First-principles data

LAK on r²SCAN geometries run on a-InGaZnO₄ cooled at a rate of 3 × 10¹² K/s, In atom (bonded to 6 O at 2.05 to 2.43 Å) (the lower in coupling of 2 such), sample 4, generated by quenching, no defect introduced (remark: such values missed their lab check, which had only other elements; a learned potential made the glass; the sign means little, as η is near 1) finished: quadrupole coupling C_Q of ¹¹⁵In = -324 MHz
transition-state theory on optB88-vdW//r²SCAN+rVV10 run on methylated amorphous SiO₂ with 2.8 Si-CH₃/nm² and 1.4 OH/nm² (model of SiOCH), reaction OH* + aniline → NHPh* + H2O, 1.45 nm² surface unit cell, gas-phase pressure of 10 Pa (remark: r2SCAN+rVV10 missed its lab check on sticking probabilities; one patch of a glass that a learned potential made; the slab may have a lower form; with estimated vibrations) finished: log10 of the net rate per site in s⁻¹, ignoring competing reactions (150 °C) = -9.5, log10 of the net rate per site in s⁻¹, ignoring competing reactions (250 °C) = -8.0, log10 of the net rate per site in s⁻¹, ignoring competing reactions (350 °C) = -6.9, log10 of the net rate per site in s⁻¹, ignoring competing reactions (450 °C) = -6.2